DFT results

Q: What does r2SCAN+rVV10 give for a rearranged form of bare β-Ga2O3(010), after replacing 7.3 O per nm² by 2 F each (1.37 nm² cell) (remark: a rebuilt layer, which a real surface needn't reach)?
A: The VBM of the upper half of the slab vs. vacuum is -8.88 eV and the LUMO level of the upper half of the slab relative to vacuum is -4.37 eV.

Q: What does PBE0-D3(BJ)//ωB97X-D3(BJ) give for gaseous PClBr2 (name: dibromochlorophosphine)?
A: The VIE is 9.85 eV.

Q: What does LAK on r2SCAN geometries give for an O atom (bonded to 3 In and 1 Ga; 2.84 Å from the defect) at an O vacancy holding two H (charge 0; as two H on metals; the missing O was bonded to 2 In, 1 Ga and 1 Zn; nearest metals Zn at 1.9 Å, In at 2.2 Å, Ga at 2.3 Å, In at 2.6 Å and Zn at 3.1 Å) in a-In–Ga–Zn–O with cation ratio In:Ga:Zn = 2:1:2 (remark: such values missed their lab check; a learned potential made the glass; includes a lasting rearrangement of the glass)?
A: The ¹⁷O C_Q is 1.34 MHz.

Q: What does PBEsol on rescaled r2SCAN geometries give for a freestanding nanowire (growth direction [100], diameter 0.78 nm) of niobium phosphide in I4$_{1}$md (10-atom Nb$_{5}$P$_{5}$ repeat unit) (remark: not checked against measurements)?
A: The energy per atom relative to the bulk crystal at 0 K is 1.128 eV per atom and the surface excess energy based on nominal area at 0 K is 2.23 J/m².

Task: estimate the ωB97X-D3(BJ) result for the precursor complex in the gas-phase ligand metathesis of NbCl$_{5}$ with SiH$_{3}$N(CH$_{3}$)$_{2}$ yielding Nb(N(CH$_{3}$)$_{2}$)Cl$_{4}$ and SiH$_{3}$Cl (2S+1 = 1).
Answer: entropy difference ΔS vs. free reactants (298 K, 1 bar) -195.1 J/(mol K) and Hirshfeld charge of the first reactant fragment -0.11 e

Task: estimate the transition-state theory on r2SCAN+rVV10 (no better than guessing on published processes) result for the initial uptake of Mo(CO)6 after the inhibitor hexafluoroacetylacetone (enol) (100 Pa; a layer with a one-molecule gap in each cell wherever it stays) on bare W(110) versus amorphous Si3N4 with 4.3 NH2 and 4.3 NH per nm² (precursor at 10 Pa) (remark: this method missed its lab check on sticking probabilities; first steps on ideal surfaces, not a film's selectivity; one patch of a glass that a learned potential made; the slab has a lower form; this approach missed its lab check on selectivity; uptake on W(110) may be too high).
Answer: base-10 logarithm of the uptake rate on W(110) relative to Si$_{3}$N$_{4}$ at 150 °C 13.8, base-10 logarithm of the uptake rate on W(110) relative to Si$_{3}$N$_{4}$ at 250 °C 11.9 and base-10 logarithm of the uptake rate on W(110) relative to Si$_{3}$N$_{4}$ at 350 °C 10.5

Q: What does B2GP-PLYP-D3(BJ)//ωB97X-D3(BJ) give for TeO$_{2}$⁻ formation by electron attachment to gas-phase TeO$_{2}$Br with loss of a neutral bromine atom (remark: not checked against measurements)?
A: The 0 K thermochemical limit for the reaction is -1.60 eV.

Task: estimate the r2SCAN+rVV10 result for one Ne atom in OSG (SiCOH) with one methyl group per Si atom (modeled as Si$_{22}$C$_{22}$O$_{33}$H$_{66}$) (transition state at a single cell's bottleneck: centre to nearest atom of the empty glass 1.44 Å, shortest guest–glass separation Ne···H 2.37 Å) (remark: the glass is a bond-switching model).
Answer: neon partial charge from Bader analysis -0.03 e, maximum displacement d$_{max}$ of any glass atom 1.37 Å and host strain energy 0.15 eV

Q: What does optB88-vdW//rev-vdW-DF2 give for Ti(HBr)(NH)Br$_{3}$* → Ti(NH)Br$_{3}$* + HBr* on N/Ti-terminated TiN(100) (remark: the same calculation in rev-vdW-DF2 missed its lab check; freeing the products takes more than this barrier; a reactant or product has no intact minimum)?
A: The transition-state energy relative to the adsorbed reactant is 0.10 eV.

Q: What does RPA@PBEsol//r2SCAN+rVV10 give for RuCp2 adsorbed on amorphous HfO2 with 6.7 OH per nm² (intact molecule, surface coverage 0.84 nm^-2) (remark: not checked against measurements; one small patch, and a learned potential made the glass)?
A: The binding energy to the surface (negative if bound) is -0.79 eV.

Task: estimate the rev-vdW-DF2 result for the band of the wag of OH2 bonded to Zr (mixed with the rock of OH2 bonded to Zr; 3 modes per cell) on hydroxylated monoclinic ZrO2(-111), with 2.3 terminal OH, 2.3 bridging OH and 2.3 H2O per nm² (1.3 nm² cell) (remark: not checked against measurements).
Answer: infrared intensity per cell for polarization perpendicular to the surface 190 km/mol

Q: What does transition-state theory on r2SCAN+rVV10 (no better than guessing on published processes) give for the initial uptake of bis(ethylcyclopentadienyl)ruthenium after the inhibitor acetylacetone (enol) (100 Pa; a layer with a one-molecule gap in each cell wherever it stays) on bare Ru(0001) surface versus an amorphous Si$_{3}$N$_{4}$ surface with 4.3 NH$_{2}$ per nm² and 4.3 NH per nm² (gas-phase precursor at a pressure of 10 Pa) (remark: this method missed its lab check on sticking probabilities; first steps on ideal surfaces, not a film's selectivity; one patch of a glass that a learned potential made; the slab has a lower form; this approach missed its lab check on selectivity; uptake on Ru(0001) may be too high; uptake on Si3N4 is rough)?
A: The base-10 logarithm of the uptake rate on Ru(0001) relative to Si$_{3}$N$_{4}$ at 150 °C is 24.2, the base-10 logarithm of the uptake rate on Ru(0001) relative to Si$_{3}$N$_{4}$ at 250 °C is 20.5 and the base-10 logarithm of the uptake rate on Ru(0001) relative to Si$_{3}$N$_{4}$ at 350 °C is 17.7.

Task: estimate the HSE06 (partly with r2SCAN force constants) + T-matrix and Boltzmann transport result for H on Ge's site in diamond-cubic Ge in Fd-3m (charge -3, H relaxed off the site, like an interstitial beside a vacancy, no free-carrier scattering, 1e20 defects/cm³, 300 K, relaxation-time approximation) (remark: the same calculation in r2SCAN missed its lab check on dopants that give free carriers; rough, as its electronic state depends on the k-points; rough, as an atom is too loosely held to be harmonic).
Answer: phonon frequency at 50% cumulative lattice thermal conductivity 0.85 THz and phonon mean free path (MFP) at which cumulative κ reaches 50% of the total 890 nm

Task: estimate the DD-PBE0 on HSE06 geometries result for the (In$_{\mathrm{Si}}$ + B$_{\mathrm{Si}}$) complex in silicon (charge -1, spin 1/2, about C3v symmetry, nucleus: Si with 1 B at 2.04 Å and 3 Si at 2.39 Å, 2.04 Å from the atom with the most spin, mean of 3 alike) (remark: the isotropic part lacks core polarization).
Answer: isotropic part of the ²⁹Si hyperfine tensor 13.1 MHz and anisotropic ²⁹Si hyperfine constant b (A∥ = a + 2b) -1.16 MHz

Task: estimate the harmonic transition-state theory on RPBE//rev-vdW-DF2 result for the loss of one H atom from adsorbed AlHCl to the Mo(110) surface, leaving AlCl* and H*.
Answer: log10 of the forward rate coefficient in s⁻¹ at 200 °C 11.7, log10 of the forward rate coefficient in s⁻¹ at 300 °C 12.0, log10 of the forward rate coefficient in s⁻¹ at 400 °C 12.2 and log10 of the reverse rate constant in s⁻¹ at 300 °C, per site at unit coverages 10.6

Q: What does GGA-PBEsol give for wurtzite GaN with Gd on 33.3% of the cation sites (stress-free, one quasi-random Ga32Gd16N48 cell, single domain) (remark: not checked against measurements)?
A: The e33 is 1.62 C m⁻², the e31 is -0.65 C m⁻², the e15 is -0.35 C m⁻² and the piezoelectric stress constant e$_{31}$,f of a clamped thin film is -1.51 C m⁻².

Q: What does RPBE//r2SCAN+rVV10 give for the etch reaction Rh(s) + 2 Hhfac(g) → Rh(hfac)2(g) + H2(g) of bulk Rh in Fm-3m (remark: only r2SCAN+rVV10 has a lab check's verdict)?
A: The ΔE$_{overall}$ per atom removed is 1.68 eV.

Task: estimate the rev-vdW-DF2 result for Al(N(CH3)2)Cp adsorbed on Al/Co-terminated CoAl(110).
Answer: net Bader charge of the adsorbate -0.30 e, ΔΦ upon adsorption (1 adsorbate per 0.91 nm²) -0.91 eV and highest unscaled harmonic adsorbate frequency ω$_{max}$ 3041 cm-1

Task: estimate the HSE06 + Boltzmann transport with a constant mean free path result for TiPdGe in P-62m (r2SCAN structure) (remark: the same calculation in r2SCAN missed its lab check; the mean Hall coefficient's sign depends on the scattering that is assumed).
Answer: ordinary Hall coefficient for B ∥ a and ω$_{cτ}$ ≪ 1 at 295 K (R$_{H}$ < 0 for electrons) -12.7 ×10⁻¹⁰ m³/C, weak-field ordinary Hall constant at 295 K for a c-axis field (positive if hole-like) -15.6 ×10⁻¹⁰ m³/C and direction-averaged initial slope dρ_H/dB of the ordinary Hall resistivity at 295 K (negative if electron-like) -13.7 ×10⁻¹⁰ m³/C

Task: estimate the PBEsol ΔSCF on r2SCAN+rVV10 geometries result for a surface O atom (bonded to H and In, and to Mg of the adsorbate; 0.1 Å above the adsorbate-free surface's top heavy atom) beside the adsorbed product of the step O-Mg(C5H5)* + H2O → O-Mg(OH)* + CpH (earlier: MgCp2 binds at O-H and loses Cp as CpH) on amorphous InGaZnO$_{4}$ with a surface OH density of 6.9 nm⁻² (adsorbate coverage of 0.86 per nm²) (remark: its lab check passed, but had no case like this; one small patch, and a learned potential made the glass; the surface is metastable, as it has a lower form; the product may have lower forms).
Answer: O 1s binding energy (referenced to the vacuum level of the adsorbate-free surface, calibrated to one measured line) 536.20 eV and binding energy offset of the oxygen 1s photoemission peak from the substrate's own peak 1.56 eV

Task: estimate the r2SCAN with spin–orbit coupling result for Pd$_{2}$As in Cmc2$_{1}$ (r2SCAN-relaxed structure, a < c < b).
Answer: Sharvin conductance per unit area through the (111) plane 0.293 ×10¹⁵ S/m²

Task: estimate the r2SCAN+rVV10 result for the etch step CH3Cl(g) → CH3 (on 1 N) + Cl (on 1 Si), with the surface's N-Si parted (CH3Cl breaking its C-Cl bond) on bare β-Si3N4(10-10) (1.32 nm² cell).
Answer: out-of-plane dipole change per cell with the reaction products still adsorbed (relative to the surface before reaction, positive outwards) 0.20 e Å

Q: What does HSE06 on r2SCAN+rVV10 geometries give for polar o-HfO$_{2}$ with 6.25% of the cations replaced by Dy and 1.56% of the O sites left vacant as compensation (zero pressure, single Hf$_{30}$Dy$_{2}$O$_{63}$ SQS realization, uniform (no nucleation or domain walls) switching via Pbcm with through-plane O displacement past the cations) (remark: 4f levels left out)?
A: The calculated bandgap energy (at the transition state) is 4.81 eV.

Q: What does GGA-PBEsol give for monoclinic (P21/c) ZrO2 with Si on 6.25% of the cation sites (clamped to the polar phase's (001) plane at -1% biaxial strain, in its own lowest orientation, one quasi-random Zr30Si2O64 cell) (remark: not checked against measurements; the monoclinic phase is strongly distorted)?
A: The calculated bandgap energy (counting any defect levels) is 3.87 eV.